First-principles data

We ran ωB97X on rhombohedral barium titanate (-2.4% uniaxial strain along [1-100], other dimensions held) and found that its calculated Eg (direct) is 8.726 eV. In experiments on unstrained BaTiO3 (P4mm), the smallest direct gap is 3.05 eV (298 K, optical absorption).